Calculated properties

Formula & Space group & System & Theory & Remark & Result \\
\hline
K2La2O(BO3)2 & P21/c & - & r²SCAN shifted to the HSE06 gap & - & optical absorption edge at 1 μm⁻¹ (direct transitions only) 6.22 eV; calculated absorption onset relative to the band gap 0.35 eV; optical absorption edge at 10 μm⁻¹ (direct transitions only) 6.55 eV; direct contribution to the absorption coefficient at 589 nm 0.00 per μm; photovoltaic efficiency limit of a 0.5 μm film from direct optical transitions 0.0 % \\
monoclinic CuMgV₂O₇ & P2/c, no. 13 & - & r²SCAN+U & - & net magnetization 0.00 μB/atom \\
Ti2NbAlC & P4/mmm & - & r²SCAN & - & cell volume per atom 14.8 Å^3/atom \\
hexagonal NbFeB₄ & P6/mmm, no. 191 & - & r²SCAN & - & L* (CIELAB colour) 80; CIELAB red-green coordinate a* -1; CIELAB yellow-blue coordinate b* 2; C* value in CIELAB color space 2 \\
rhombohedral Ti₄SnC₂ & R3̄m, no. 166 & - & r²SCAN & - & real part of the dielectric function at 633 nm 1.7; dielectric loss factor ε″ at 633 nm wavelength 14 \\
orthorhombic YZnGa & Imm2, no. 44 & - & r²SCAN & - & 400–700 nm absorption cross section per volume of a sphere in water in the small-particle limit 19 μm²/μm³; 700–1350 nm absorption cross section per volume of a sphere in water in the small-particle limit 6.4 μm²/μm³ \\
tetragonal MnRhPt₂ & P4/mmm, no. 123 & - & r²SCAN & - & calculated band gap in the presence of spin-orbit coupling 0.00 eV \\
monoclinic AgFeCl₃ & C2/m, no. 12 & - & r²SCAN+U+rVV10 & - & electron effective mass at 22° from [101] 1.3 m_e; effective electron mass in the b direction 3.2 m_e \\
monoclinic Cs₂NpO₂Se₂ & C2/m, no. 12 & - & r²SCAN+rVV10 & - & m* of holes at 17° from the a-axis 2.3 m_e; hole effective mass along b 4.5 m_e; m_h* (17° from c*) 6.2 m_e \\
orthorhombic Ti₂Pd₅Pt & Pbam, no. 55 & - & r²SCAN & - & EFG tensor eigenvalue V_zz for Ti 0.49 ×10²¹ V/m²; EFG asymmetry (Ti) 0.27; magnitude of the Ti quadrupole coupling constant 2.93 MHz; maximum titanium nuclear quadrupole resonance (NQR) frequency 0.623 MHz \\
orthorhombic IrSn₂ & Cmce, no. 64 & Mössbauer hyperfine parameters of 119Sn & r²SCAN & - & site-averaged isomer shift δ_IS (CaSnO₃ or SnO₂ reference) 1.74 mm/s \\
AuAl5S8 & F-43m & - & r²SCAN & - & inverse volume compressibility 96.5 GPa \\
hexagonal Th₆TcPb₂ & P6̄2m, no. 189 & - & r²SCAN & - & nearest-neighbour Th–Tc distance 2.91 Å; nearest-neighbour Th–Pb distance 3.35 Å \\
monoclinic Ba(C₂H₂O₄)(C₂O₄)·2H₂O & C2/c, no. 15 & - & r²SCAN+rVV10 & - & m_e* (DOS) 16 m_e; effective density of states at the conduction band edge at 300 K 1.6e+21 cm^-3; spacing of the two lowest CBs 0.00 eV; hole effective mass m_p* 16 m_e; m_dh* 15 m_e; effective density of states at the valence band edge at 300 K 1.5e+21 cm^-3 \\
Fe3Pd & P4/mmm & - & r²SCAN & elastically unstable & density 8.88 g/cm3 \\
triclinic C₁₀H₁₂CuN₄O₆S₂ & P1̄, no. 2 & - & r²SCAN+rVV10 & - & nearest-neighbour C–S distance 1.72 Å; nearest-neighbour Cu–O distance 1.93 Å \\
orthorhombic PdCu₃Al₂ & Fddd, no. 70 & - & r²SCAN & - & compression modulus 156 GPa \\
MnCo2CuN & P4/mmm & - & r²SCAN & - & mean Bader atomic volume of manganese 10.2 Å^3; mean Bader atomic volume of cobalt 10.9 Å^3; mean Bader atomic volume of copper 13.8 Å^3; mean Bader atomic volume of nitrogen 8.2 Å^3 \\
triclinic C₁₄H₁₃N₃O₇ & P1̄, no. 2 & - & HSE & - & calculated lowest direct bandgap 3.02 eV; calculated band gap in the presence of spin-orbit coupling 2.99 eV \\
hexagonal NdCuAl & P6̄2m, no. 189 & - & r²SCAN & metallic, and in good metals electrons carry most of the heat & Pugh's ratio B/G 2.21; longitudinal elastic wave velocity (v_l) 4.39 km/s; speed of sound (transverse waves) 2.33 km/s; v_m 2.60 km/s; Debye temperature θ_D 284 K; κ_ph,min 0.67 W m-1 K-1 \\
SrGaSn3 & C2/m & - & r²SCAN & - & real part of the dielectric function at 633 nm -7.3; dielectric loss factor ε″ at 633 nm wavelength 23 \\
monoclinic K₃PaSn₂Te₆ & C2/m, no. 12 & - & r²SCAN+rVV10 shifted to the HSE06 gap & - & refractive index at 589 nm normal to the ab plane 2.79; refractive index n_a at 589 nm 4.03; refractive index for 589 nm light polarised parallel to the b-axis 4.07 \\
orthorhombic NiFeGaO₄ & Imma, no. 74 & - & r²SCAN+U & - & Ni magnetic moment -1.63 μB; Fe magnetic moment 3.78 μB \\
trigonal HgCrSbCl₆ & P312, no. 149 & - & r²SCAN+U+rVV10 & - & ab-plane hole mass 3.4 m_e; hole eff. mass (c direction) 4.9 m_e \\
tetragonal Hf₅NbSi₄ & P4/m, no. 83 & - & r²SCAN & - & ΔH_f -0.85 eV atom⁻¹ \\
tetragonal MgPt₉Al₂ & P4/mmm, no. 123 & - & r²SCAN & - & ε_2 at 0.5 eV excluding the intraband (Drude) term 46; ε_2 at 0.75 eV excluding the intraband (Drude) term 32; ε_2 at 1 eV excluding the intraband (Drude) term 29; ε_2 at 1.25 eV excluding the intraband (Drude) term 27; ε_2 at 1.5 eV excluding the intraband (Drude) term 24; ε_2 at 2 eV excluding the intraband (Drude) term 31 \\
orthorhombic Sr₂As₃ & Pnna, no. 52 & - & r²SCAN+rVV10 & - & As 4s electron count per atom (filled states) 1.8; normalized first moment of the occupied As 4s projected density of states about E_F -10.71 eV; As 4p electron count per atom (filled states) 4.0; normalized first moment of the occupied As 4p projected density of states about E_F -2.77 eV \\
triclinic ZnSb₂O₃Br₂ & P1̄, no. 2 & - & r²SCAN+rVV10 & - & energy above the ground-state hull 0.0 meV/atom; atomization energy per atom 3.66 eV atom⁻¹; density 5.07 g/cm3; formation energy per atom including spin-orbit coupling -1.305 eV atom⁻¹ \\
monoclinic Np(PO₄)F & C2/m, no. 12 & - & r²SCAN & - & m_e* (DOS) 19 m_e; effective density of states at the conduction band edge at 300 K 2.1e+21 cm^-3; energy difference from the first conduction band to the next with the same spin 0.00 eV; hole effective mass m_p* 15 m_e; m_dh* 14 m_e; effective density of states at the valence band edge at 300 K 1.3e+21 cm^-3 \\
monoclinic BaCuZnF₇ & P2₁/c, no. 14 & - & r²SCAN & - & a-axis electron effective mass 8.4 m_e \\
rhombohedral Th₂Ni₇ & R3̄m, no. 166 & - & r²SCAN & - & 6d-projected local density of states at the Fermi level per eV per thorium atom 0.39; 5f-projected local density of states at the Fermi level per eV per thorium atom 0.13; 3d-projected local density of states at the Fermi level per eV per nickel atom 0.69 \\
monoclinic RbAuCl₄ & C2/c, no. 15 & - & r²SCAN+rVV10 & - & Pugh's ratio B/G 2.68; longitudinal elastic wave velocity (v_l) 2.36 km/s; speed of sound (transverse waves) 1.18 km/s; v_m 1.32 km/s; Debye temperature θ_D 129 K; κ_ph,min 0.28 W m-1 K-1 \\